Simulation summary

Task: estimate the r2SCAN+rVV10 result for tricarbonyl(trimethylenemethane)ruthenium adsorbed on a full inhibitor layer of acetic acid (bound by AcOH + OH* → C2H3O2* + H2O; 4.1 per nm²), less one molecule per cell, on amorphous TiO$_{2}$ with 4.1 OH per 100 Å² of surface (lateral cell area: 1.46 nm²) (remark: one patch of a glass that a learned potential made).
Answer: shortest adsorbate–surface O–H distance (O of the adsorbate, H of the surface) 2.05 Å, height of the precursor's Ru relative to the undisturbed layer's topmost non-H atom 1.1 Å and Bader net charge of the adsorbate 0.00 e

Q: What does r2SCAN+rVV10 give for MoO2Cl2 adsorbed on a full inhibitor layer of butylamine (bound by BuNH2 → C4H11N*; 1.7 per nm²), less one molecule per cell, on amorphous Si$_{3}$N$_{4}$ film surface with NH$_{2}$ and NH site densities of 4.3 and 4.3 nm⁻², respectively (lateral cell area: 1.16 nm²) (remark: one patch of a glass that a learned potential made; the slab has a lower form)?
A: The shortest adsorbate–surface O–H distance (O of the adsorbate, H of the surface) is 1.81 Å, the shortest adsorbate–surface Mo–N distance (Mo of the adsorbate, N of the surface) is 2.25 Å, the height of the precursor's Mo relative to the undisturbed layer's topmost non-H atom is -1.4 Å and the Bader net charge of the adsorbate is -0.27 e.